r2SCAN meta-GGA predicts that the (201) facet of B20 rhodium silicide (P213, No. 198) has a surface energy σ of 1.74 J/m2.

r2SCAN meta-GGA gives Ti4ZnGa3 (Fmmm, No. 69) an average volume per atom of 15.4 Å³/atom.

r2SCAN meta-GGA gives NiAs-type PtSn a shear elastic modulus of 48 GPa and an E of 130 GPa.

r2SCAN meta-GGA predicts that CdSnAsP (I212121, No. 24) has a formation energy per atom of -0.18 eV/atom.